Computed values

Calculations on an O atom (bonded to 1 H at 0.97 Å and 3 Al at 1.97 to 2.02 Å; bonded to the added H; 0.9 Å into the amorphous Al2O3 from the interface) at interstitial H (charge +1; 0.5 Å into the amorphous Al2O3 from the interface) in a stack of amorphous Al2O3 on (-201) β-Ga2O3 with PBEsol ΔSCF on HSE06 geometries (remark: atoms' shifts narrowly missed their lab check; one small model of the interface; the glass has partly ordered) yield a ΔEB(O 1s) relative to the same atom in the defect-free system of 2.74 eV, an initial-state O 1s binding energy shift relative to the same atom in the defect-free structure of 2.52 eV and a final-state component of the O 1s CLS vs. the same atom in the defect-free cell of 0.22 eV. With HSE06 ΔSCF on r²SCAN geometries, we obtain for an O atom (neighbours Zn at 1.94 Å (which has 4 O), Ga at 1.95 Å (4 O), Zn at 1.99 Å (4 O), Zn at 2.06 Å (5 O); 3.65 Å from the defect) at interstitial H (charge -1; as H on metal; nearest metals Zn at 1.7 Å, Ga at 1.7 Å, Ga at 2.7 Å, Zn at 2.8 Å and Zn at 3.1 Å) in non-crystalline Ga-Zn oxide of metal composition Ga:Zn = 1:2 (remark: not checked against measurements; a learned potential made the glass; usually not the lowest form at this charge; without the cell's charged background, about 0.2 eV higher per unit of positive charge) an O 1s XPS binding energy shift vs. the mean over O atoms in the defect-free film of -0.34 eV.